With DFT (LDA), we obtain for tetragonal BrCsI₂Sn (P4/mmm) ((001) biaxial strain, ε = +2.4%) a mean biaxial stress (tension positive) of 1.191 GPa.
Calculations on trigonal C₄Cs₄PdPt (P3̄m1) with WC (remark: doubtful: it includes the strain energy of another functional's geometry) yield a heat of formation of -0.1 eV/atom.
With DFT-PBEsol, we obtain for orthorhombic InNa₃Se₂ (Pmmm) a mean atomic volume of 31 Å^3/atom.
Calculations on HfZr2SnS8 (I-4) with DFT-PBEsol yield a theoretical band gap Eg of 0.8 eV.